Calculated properties

AM05 run on Pt3In5Ga (space group I-4m2), (100) surface, 6.8 Å film (remark: doubtful: it includes the strain energy of another functional's geometry) finished: surface energy = 0.99 J/m2
DFT-LDA run on MgO, (10-10) thin film, thickness ~14 Å, Cd replacing the outermost Mg atoms finished: ionization energy = 5.83 eV
DFT-LDA run on Al3Cu (space group P4/mmm), In_Al (next to 12 Al), 1-in-24 replacement finished: density of states within about 0.4 eV of the Fermi level = 0.339 states/eV per atom
SevenNet-0 (machine-learned potential) run on PtNiGeSi (space group Pmn21) finished: shear modulus (Hill average) = 26.73 GPa, Young's modulus (Hill average) = 75.41 GPa